Computed values

## gas-phase ion-pair formation e⁻ + MoOCl(OiPr) → MoOCl⁻ + OiPr⁺ (rearranged) + e⁻
r²SCAN-D4//ωB97X-D3(BJ) results
remark: not checked against measurements; a ground state's spin is unsure
thermodynamic energy threshold E_thr at 0 K: 8.55 eV

## a-InGaZnO (In:Ga:Zn = 3:1:2), In atom (bonded to 5 O; to 6 O without the defect; 2.54 Å from the defect) at an O vacancy holding one H (charge +1; as H on metal; the missing O was bonded to 4 In; nearest metals In at 2.1 Å, In at 2.3 Å, In at 2.3 Å, In at 2.5 Å and Ga at 3.5 Å)
HSE06 on r²SCAN geometries results
remark: such values missed their lab check, which had only other elements; a learned potential made the glass
indium-115 quadrupolar coupling C_Q: 243 MHz

## the reaction CH2CH2OH* → CH2CHOH* + H* on W(110)
harmonic transition-state theory on r²SCAN+rVV10//rev-vdW-DF2 results
remark: the same calculation in rev-vdW-DF2 missed its lab check on barriers
decadic logarithm of the forward rate coefficient in s⁻¹ at 200 °C: 11.4
decadic logarithm of the forward rate coefficient in s⁻¹ at 300 °C: 11.6
decadic logarithm of the forward rate coefficient in s⁻¹ at 400 °C: 11.7
log10 of the reverse reaction rate per site in s⁻¹ at unit coverages and 300 °C: 3.9

## one C atom filling a single Rh vacancy 0.2 Å beneath the Al/Rh-terminated (110) facet of RhAl, C relaxes off the site
BEEF-vdW on rescaled rev-vdW-DF2 geometries results
remark: the same calculation in rev-vdW-DF2 missed its lab check on pure metals
C-on-Rh formation energy E_form (chemical potentials: gas-phase CH₄ − 2 H₂ for C, elemental solid for Rh): 5.33 eV
energy of the impurity at this site relative to the same kind of site 4.3 Å deep (negative means more stable here): -1.34 eV

## the aqueous reaction HF + SiF2(NHSiH3)2 → SiF3(NHSiH3) + SiH3(NH2), undissociated molecules at 1 mol/L in pure water, no explicit solvent
DLPNO-CCSD(T)/CBS//B3LYP-D4 plus ωB97M-V/SMD solvation results
remark: checked against only a few measurements; the continuum hydrates HF too weakly
free-energy change ΔG from reactants to products at 25 °C: -56.7 kJ mol⁻¹

## α-Si3N4 (space group P31c), vanadium (V, which isn't a vacancy) on Si's site, on the 6c site with 4 N neighbours at a mean 1.74 Å
DD-RSH-CAM results
remark: less sure for a partly filled d or f shell; a charge may not be stable; the carriers may be the host's own; this method missed its lab check
E(−2/−4) - E_VBM: 7.05 eV
E_CBM - E(−2/−4): 0.20 eV

## Li₂PdSb (space group F-43m), r2SCAN structure
HSE06 + Boltzmann transport with a constant mean free path results
remark: not checked against measurements
relative resistivity change in a transverse magnetic field (orbital effect, averaged over three axes, B times mean free path of 100 T nm): 0.51 %
relative resistivity change in a transverse magnetic field (orbital effect, averaged over three axes, B times mean free path of 1000 T nm): 18 %
orbital Δρ/ρ (B ∥ I, three-axis average, Bℓ = 100 T nm): 0.45 %
orbital Δρ/ρ (B ∥ I, three-axis average, Bℓ = 1000 T nm): 16 %

## NiAl (110) surface, bare before adsorption, with 8.7 × 10¹⁴ Cl atoms/cm² adsorbed, 0.92 nm² cell
r²SCAN+rVV10 results
remark: from a provisional projection
mean Cl-Ni ICOHP (added Cl bonded to 2 Al and 1 Ni): -1.14 eV
mean Cl-Ni bond order ICOBI (added Cl bonded to 2 Al and 1 Ni): 0.18
mean Cl-Al ICOHP (added Cl bonded to 2 Al and 1 Ni): -2.95 eV
mean Cl-Al bond order ICOBI (added Cl bonded to 2 Al and 1 Ni): 0.37